Simulation summary

We ran r2SCAN meta-GGA on platinum gallium silicide (Pt4GaSi3) (Pm) and found that its ρλ product along the least favorable axis is 24.1 ×10⁻¹⁶ Ω m².

We ran r2SCAN+rVV10 on NpCeAsO (P21) and found that its formation enthalpy is -2.11 eV atom⁻¹.

We ran r2SCAN meta-GGA on Pd5Cu2Ag2 (P-1) and found that its orbital-resolved DOS at E_F for Pd 4d (eV⁻¹ per Pd atom) is 0.82, its orbital-resolved DOS at E_F for Cu 3d (eV⁻¹ per Cu atom) is 0.20 and its orbital-resolved DOS at E_F for Ag 4d (eV⁻¹ per Ag atom) is 0.072.

We ran HSE06 hybrid DFT on sodium chromium bromide (NaCrBr4) (C2/m) and found that its theoretical minimum direct band gap is 2.66 eV.

We ran r2SCAN meta-GGA on Sc8PSe4S3 (R-3m) and found that its ε_2 at 0.5 eV excluding the intraband (Drude) term is 43, its ε_2 at 0.75 eV excluding the intraband (Drude) term is 12, its ε_2 at 1 eV excluding the intraband (Drude) term is 7.0, its ε_2 at 1.25 eV excluding the intraband (Drude) term is 17, its ε_2 at 1.5 eV excluding the intraband (Drude) term is 13 and its ε_2 at 2 eV excluding the intraband (Drude) term is 5.0.

When magnesium antimonide (Mg3Sb) (Pm-3m) is calculated with r2SCAN meta-GGA, the formation enthalpy is -0.19 eV atom⁻¹.

When PrKP4O12 (P21) is calculated with r2SCAN meta-GGA, the elastic stiffness constant C11 is 84.0 GPa, the elastic stiffness constant C12 is 15.8 GPa, the elastic stiffness constant C13 is 35.2 GPa, the elastic stiffness constant C22 is 89.8 GPa, the elastic stiffness constant C23 is 27.9 GPa and the elastic stiffness constant C33 is 96.8 GPa.

We ran r2SCAN meta-GGA on intermetallic YSc3Rh4 (R-3m) and found that its ρλ product along the least favorable axis is 15.8 ×10⁻¹⁶ Ω m².

When lanthanum nickel silicide (LaNiSi) (P21/c) is calculated with r2SCAN meta-GGA, the lanthanum electric field gradient (V_zz) is -1.58 ×10²¹ V/m², the η of the EFG at La is 0.89, the La quadrupolar coupling magnitude is 7.88 MHz, the frequency of the uppermost La NQR line is 1.55 MHz, the nickel electric field gradient (V_zz) is 3.89 ×10²¹ V/m² and the η of the EFG at Ni is 0.61.

When cesium calcium scandium fluoride (CsCaScF6) (Imma) is calculated with r2SCAN meta-GGA, the energy separation ΔE to the next valence band is 0.00 eV.

When intermetallic InSn2Bi (I-42d) is calculated with r2SCAN+rVV10, the Bader partial charge averaged over In sites is 0.16 e, the Bader partial charge averaged over Sn sites is 0.03 e and the Bader partial charge averaged over Bi sites is -0.22 e.

We ran r2SCAN+rVV10 on zinc scandium indium selenide (ZnScInSe3) (P21/m) and found that its E above hull is 85 meV/atom, its cohesive energy (E_coh) is 3.90 eV atom⁻¹ and its mass density is 5.10 g cm⁻³.

We ran r2SCAN meta-GGA on NH4MnAs3S6 (R3) and found that its net spin moment is 0.00 μB/atom.

When calcium scandium niobium nitride (Ca4ScNb3N8) (R-3m) is calculated with r2SCAN meta-GGA, the bulk modulus B is 193 GPa.

When LaPI (C2/m) is calculated with r2SCAN+rVV10, the iodine electric field gradient (V_zz) is 3.00 ×10²¹ V/m², the η of the EFG at I is 0.74, the I quadrupolar coupling magnitude is 49.9 MHz and the frequency of the uppermost I NQR line is 13.8 MHz.

When Ru3Hf3Ge2Si (P-62m) is calculated with r2SCAN meta-GGA, the hafnium electric field gradient (V_zz) is -7.53 ×10²¹ V/m², the η of the EFG at Hf is 0.29, the Hf quadrupolar coupling magnitude is 614 MHz, the frequency of the uppermost Hf NQR line is 130 MHz, the ruthenium electric field gradient (V_zz) is 1.68 ×10²¹ V/m² and the η of the EFG at Ru is 0.51.